the reaction Ir(MeCp)(cod)* → Ir(cyclo[C(CH2)CHCHCHCH])(cod)* + H* on Ir(111), cod: 1,5-cyclooctadiene by harmonic transition-state theory on RPBE//rev-vdW-DF2 -> base-10 logarithm of the per-site reverse rate constant in s⁻¹ at 300 °C and unit coverages -3.7, log10 of the reaction probability per gas-surface collision at 300 °C -13.9
gaseous Mo(CO)2(N2), name: dicarbonyl(dinitrogen)molybdenum by B2GP-PLYP-D3(BJ)//ωB97X-D3(BJ) (remark: not checked against measurements) -> EA (vertical) 1.17 eV, adiabatic electron affinity (AEA) 1.27 eV, anion VDE 1.25 eV
polar Pca2₁ phase of HfO₂ with 6.25 cat.% Ce, (001) film, -1% biaxial strain, Hf₃₀Ce₂O₆₄ SQS cell, homogeneous polarization switching via the tetragonal phase by r²SCAN+rVV10 -> transition-state cell volume normalised by the number of cation sites 33.18 Å³, computed E_gap (at the transition state) 2.67 eV
Pca2_1 Hf₀.₅Zr₀.₅O₂ (100) slab in vacuum (6 cation layers), c as the polar axis, Hf layers alternating with Zr layers, each surface carrying 2 adsorbed HCl per 26 Å² by r²SCAN+rVV10 (remark: not checked against measurements) -> cation interlayer distance d_1,2, counted from the positive polar face 2.644 Å, cation interlayer distance d_2,3, counted from the positive polar face 2.631 Å, cation interlayer distance d_3,4, counted from the positive polar face 2.628 Å, cation interlayer distance d_4,5, counted from the positive polar face 2.631 Å, cation interlayer distance d_5,6, counted from the positive polar face 2.648 Å
net ALD reaction Co(CO)₄(g) + 2 SiH₃N(CH₃)₂(g) → CoSi₂(s) + 2 H₂(g) + 4 CO(g) + 2 HN(CH₃)₂(g) by optB88-vdW//rev-vdW-DF2 (remark: this method missed its lab check, putting depositions too far uphill) -> electronic energy of reaction 1.44 eV, reaction free energy at 200 °C with each gas at 1 bar -1.56 eV, reaction free energy at 300 °C with each gas at 1 bar -2.16 eV, reaction free energy at 400 °C with each gas at 1 bar -2.75 eV
unsupported 4-cation-layer ZrO₂ (-101) slab cleaved from the monoclinic P21/c phase, bare surfaces by HSE06 on r²SCAN+rVV10 geometries (remark: not checked against measurements; the film left that phase as it relaxed, and what it became depends on the search) -> surface excess energy per unit area relative to the parent crystal, averaged over both sides 1.272 J/m2, energy measured from that of the bulk P21/c monoclinic structure 702.3 meV per cation, abs(E_vac(top face) − E_vac(bottom face)) 0.00 eV
amorphous In-Zn oxide (In:Zn = 5:1), In atom (bonded to 6 O at 2.07 to 2.27 Å), defect-free, quenched sample 2 by LAK on r²SCAN geometries (remark: such values missed their lab check, which had only other elements; a learned potential made the glass) -> ¹¹⁵In quadrupolar coupling constant C_Q -206 MHz
dissociative electron ionisation of isolated V(O)H₂ to VH₂⁺ + O + 2e⁻ (cation rearranged) by B2GP-PLYP-D3(BJ)//ωB97X-D3(BJ) (remark: not checked against measurements; an electronic state is unsure) -> thermochemical onset at 0 K 13.25 eV
reaction of the OH⁻ anion with Si(OH)₃–OSiH₃ (model compound for SiO₂) that cleaves the Si–O linkage in water, with 3 extra explicit water molecules and 1 M etchant, via an associative route by ωB97M-V/SMD//B3LYP-D4 (remark: this method missed its lab check) -> relative electronic energy of the pre-reactive complex (separated reactants set to zero) -92.7 kJ/mol, ΔEel(separated reactants → TS1, Si–O formation + H transfer) -41.3 kJ/mol, ΔEel(separated reactants → intermediate adduct) -84.7 kJ/mol, electronic energy ΔE of the second TS (rupture of the Si–O bond) measured from the separated reactants -54.1 kJ/mol, electronic energy of the exit-channel complex relative to the separated-reactant asymptote -92.3 kJ/mol
180° DW on (21-30) in wurtzite-type InN, stepped IDB* (a kink each 2½ cells), propagating through movement of those kinks, under +2% c-plane biaxial strain by PBEsol (remark: not checked against measurements; one structure has almost no gap) -> domain wall energy density 205.6 mJ/m², Ea for one-step motion of the whole domain wall, per unit area 104.2 mJ/m²
amorphous ternary oxide containing gallium and zinc in a mole ratio of 1 to 2, Ga atom (bonded to 4 O; 3.64 Å from the defect) at interstitial H (charge -1; as a hydroxyl; nearest metals Ga at 2.3 Å, Zn at 2.3 Å, Zn at 2.4 Å, Zn at 2.6 Å and Zn at 2.7 Å) by r2SCAN (remark: such values missed their lab check; a learned potential made the glass; metals trap two of the electrons, and in HSE06 such forms are almost never as stable as charge +1; includes a lasting rearrangement of the glass) -> ⁷¹Ga quadrupolar coupling constant C_Q -13.5 MHz, EFG asymmetry parameter η 0.29
zinc blende silicon carbide, O(C) center, ground-state configuration in each charge state by r2SCAN (remark: not checked against measurements) -> Ω_rel for q = +1 with EF at the valence-band maximum -0.8 Å³, Ω_rel for q = +1 with EF at the conduction-band minimum -1.3 Å³, rate of change of the formation energy with equibiaxial tensile strain in (001), charge +1, Fermi level at the top of the valence band 16 meV/%, formation energy strain slope, uniaxial tension ∥ [110], q = +1, EF − E_VBM = 0 8 meV/%
electron-impact cracking of YI₂ gas to YI⁺ + I + 2e⁻ by r²SCAN-D4//ωB97X-D3(BJ) (remark: not checked against measurements; includes a large, rough spin-orbit shift) -> thermochemical onset at 0 K 9.99 eV
hafnon (hafnium silicate), V(Si)-V(O) complex, charge -3, spin 1/2, about Cs symmetry, nucleus: Hf with 7 O at 1.98 to 2.37 Å, 3.64 Å from the atom with the most spin by r²SCAN on HSE06 geometries -> net spin within the atom's Voronoi cell 0.200 electrons
BaZnPb (P6₃/mmc, No. 194), DFT-r2SCAN optimised crystal structure by HSE06 + Boltzmann transport with a constant relaxation time (remark: the same calculation in r2SCAN missed its lab check on Hall coefficients for a constant mean free path; its Fermi surface is small, so slight doping could change this greatly; a component's sign depends on the scattering that is assumed; so anisotropic that a polycrystal's value can lie far from the mean) -> ordinary RH (B ∥ a, B → 0, 295 K) 144 ×10⁻¹⁰ m³/C, ordinary part of the weak-field Hall coefficient at 295 K for H//c (RH < 0 if electron-like) 124 ×10⁻¹⁰ m³/C, direction-averaged initial slope dρ_H/dB of the ordinary Hall resistivity at 295 K (negative if electron-like) 137 ×10⁻¹⁰ m³/C
gas-phase reaction Ir(C5Me5)(C2H4)2 → Ir(C5Me5)(C2H4) + C2H4 by ωB97M(2)//PBE0-D3(BJ) (remark: not checked against measurements) -> bond dissociation energy at 298 K (as an enthalpy) 210.3 kJ/mol
one Na atom on free-standing monolayer 1H-WS2 with two neighbouring empty S columns by HSE06+rVV10 on r²SCAN+rVV10 geometries (remark: the same calculation in r2SCAN+rVV10 missed its lab check) -> binding energy at the global-minimum site with respect to the free atom, positive if bound 2.61 eV, saddle-point energy for passing through, measured from the free-atom limit 2.10 eV, energy relative to an adatom on the pristine sheet at its deepest site -1.65 eV, energy relative to an adatom on the pristine sheet at the transition state for passing through 3.06 eV
beta-silicon nitride, P(Si)-C(Si) complex, charge 0, spin 1/2, about C1 symmetry, nucleus: P with 4 N at 1.54 to 1.69 Å, part of the defect, 3.36 Å from the atom with the most spin by r²SCAN on HSE06 geometries (remark: the isotropic part lacks core polarization) -> isotropic ³¹P hyperfine coupling constant 6.28 MHz, anisotropic part of the ³¹P hyperfine tensor, (A∥ − a_iso)/2 -1.08 MHz
Ti adatom on Al/Ti-terminated L10 TiAl(101), surface reconstruction not considered by PBEsol (remark: the same calculation in r2SCAN missed its lab check on pure metals' adatoms; uses lower magnetic states in which it wasn't relaxed) -> Em∥, migration barrier in the [010] direction 0.33 eV, activation energy for diffusion along [010] (formation + migration), stoichiometric crystal at 300 °C 1.55 eV, Em (⊥ [010]) 0.73 eV, E_f + Em, diffusion ⊥ [010], stoichiometric, 300 °C 1.95 eV
isolated system of one neutral beryllium atom and one neutral xenon atom, lowest-lying state found, measured from the free-atom dissociation limit by scalar-relativistic LDA (remark: not checked against measurements) -> interaction energy at a separation of 2.6 Å 0.323 eV, interaction energy at a separation of 2.8 Å 0.135 eV, interaction energy at a separation of 3 Å 0.027 eV, interaction energy at a separation of 3.25 Å -0.039 eV, interaction energy at a separation of 3.5 Å -0.061 eV, interaction energy at a separation of 3.75 Å -0.062 eV
reaction Ni(iPr-amd)2* → Ni(CH3CH(CH3)NC(CH2)NCH(CH3)CH3)(iPr-amd)* + H* on Ni/Si-terminated NiSi(111) precovered with 2.6 H per nm², 1.54 nm² cell, iPr-amd: N,N'-diisopropylacetamidinate by RPBE//rev-vdW-DF2 (remark: the layer rearranges into a higher form than its reference, and a lower one may exist) -> apparent activation barrier, referenced to the gas-phase reactant 1.76 eV
amorphous InGaZnO_x (In/Ga/Zn molar ratio 2/2/1), O atom (bonded to 4 In; 3.00 Å from the defect) at interstitial H (charge -1; as H on metal; nearest metals Ga at 1.6 Å, In at 2.7 Å, Zn at 2.8 Å, In at 3.1 Å and Ga at 3.5 Å) by r2SCAN (remark: such values missed their lab check; a learned potential made the glass; usually not the lowest form at this charge; includes a lasting rearrangement of the glass) -> nuclear quadrupole coupling constant C_Q of ¹⁷O -2.15 MHz, EFG asymmetry parameter η 0.62
InP(100)-(2×2), ending in P dimers with one H each, etch step *In + *PH2 + HF(g) → *In-F + PH3(g) (HF turning PH2 into PH3; once the site has reacted with 1 HF), 1.39 nm² supercell by RPBE//r²SCAN+rVV10 (remark: not checked against measurements; a spin crossing wasn't calculated; the product is barely a minimum) -> reverse barrier from the adsorbed products 0.05 eV
amorphous InGaZnO4, Ga atom (bonded to 4 O; 3.30 Å from the defect) at an O vacancy holding two H (charge +2; as one H on metal and a hydroxyl; the missing O was bonded to 1 In, 1 Ga and 1 Zn; nearest metals Zn at 1.9 Å, Ga at 2.0 Å, In at 2.5 Å, Ga at 2.7 Å and Ga at 3.1 Å) by HSE06 on r²SCAN geometries (remark: such values missed their lab check; a learned potential made the glass) -> ⁷¹Ga quadrupolar coupling constant C_Q 13.9 MHz
polar orthorhombic (Pca21) ZrO2 with Sr on 3.12% of the cation sites and compensating vacancies on 1.56% of the O sites, (001) film at -2% biaxial strain, one quasi-random Zr31SrO63 cell, single domain, axis 1 the long one and 3 along the polarization as counted from fluorite by r²SCAN+rVV10 (remark: not checked against measurements) -> piezoelectric tensor element e31 -0.76 C m⁻², piezoelectric tensor element e32 -2.12 C m⁻², piezoelectric tensor element e15 -0.06 C m⁻², piezoelectric tensor element e24 0.75 C m⁻²
gas-phase dissociation MgCl(NHMe)⁺ → Mg(NHMe) + Cl⁺ by ωB97M-V//ωB97X-D3(BJ) (remark: not checked against measurements) -> energy change on dissociation at 0 K 9.83 eV
layered hexagonal (held flat) GaN, stress-free by LDA (remark: not checked against measurements) -> total energy difference with respect to the wurtzite phase 487.0 meV per formula unit
O vacancy in a stack of orthorhombic Hf0.5Zr0.5O2 between TiN(111) electrodes, in o-Hf₀.₅Zr₀.₅O₂, 3.6 Å from the electrode surface plane at interface 2, 2 Hf + 1 Zr site coordination, areal density 6.3×10¹³ cm⁻² by r2SCAN (remark: one site in one model; not checked against measurements) -> formation energy with EF at the electrode Fermi level, relative to O₂ molecules 6.42 eV, energy change on transferring O from this site to an interstitial site within the gate metal (negative if favorable) 7.57 eV, energy change on transferring O from this site to a pre-existing N vacancy in the gate metal (negative if favorable) 1.56 eV, E(O moved to nearer interface) − E(O at this site) 0.59 eV
Si dangling bond with two C back-bonds and one N back-bond near the nitridated SiO₂/4H-SiC(11-20) interface, 0.6 Å into the 4H-SiC from interface 1, total charge 0, reaction: Si• + NH3 → Si-NH2 + H by HSE06 (remark: one path at one site in one model; the bonds that change differ from those named; not checked against measurements) -> activation energy of the forward reaction 1.37 eV, reverse reaction barrier 0.25 eV, energy of reaction (final minus initial state) 1.12 eV
reaction Ru(cymene)(chd)* → Ru(cyclo[CH2CHCHCHCHCH])(cymene)* + H* on Ru(0001) precovered with 3.8 NH per nm², 1.59 nm² cell, chd: 1,3-cyclohexadiene, cymene: p-cymene by harmonic transition-state theory on RPBE//rev-vdW-DF2 (remark: may be too fast, as any rise to the separated fragments isn't counted; the reactant is unbound in this method, so this means little) -> log10 k_fwd (s⁻¹) at 200 °C -3.1, log10 k_fwd (s⁻¹) at 300 °C -0.3, log10 k_fwd (s⁻¹) at 400 °C 1.7
bare cubic TaN(100), distorted, reaction H2 → H* + H* (on the surface's metal atoms), 1.54 nm² cell, gas at 10 Pa by transition-state theory on r²SCAN+rVV10 (remark: this method missed its lab check on barriers; a structure isn't fully relaxed; the ideal slab's distortion is peculiar to this cell) -> Arrhenius activation energy at 250 °C, relative to the adsorbed state 0.23 eV, base-10 logarithm of the Arrhenius A factor for reaction from the adsorbed precursor state in s⁻¹ at 250 °C 12.2, log10 of the rate constant from the adsorbed state in s⁻¹ at 250 °C 10.0, log kb (base 10, backward reaction, s⁻¹) at 250 °C 1.2, base-10 logarithm of the reactive sticking coefficient, 250 °C -3.5
amorphous Al₂O₃ surface bearing 7.2 OH groups per nm², reaction OH* + HCOOH → O2CH* + H2O, surface cell area 1.11 nm² by ωB97M-V//r²SCAN+rVV10 (remark: not checked against measurements; one patch of a glass that a learned potential made; other bonds change too; the slab has a lower form) -> ΔE_rxn (separated reactants → separated products) -0.17 eV, by-product desorption energy 1.12 eV